First-principles data

clean (111) surface of copper, surface Cu atom (bonded to H and 9 Cu, and to Al of the adsorbate; 0.1 Å above the adsorbate-free surface's top heavy atom; one of 2 alike) beside intact adsorbed AlH3(NEtMe2), coverage 1.14 per nm² by r2SCAN+rVV10 (remark: at best metastable, as a reacted form is lower) -> Cu-H bond distance 1.60 Å, min. Cu-Cu bond distance 2.50 Å, longest Cu–Cu bond 2.60 Å, surface–adsorbate Cu–Al bond length 2.46 Å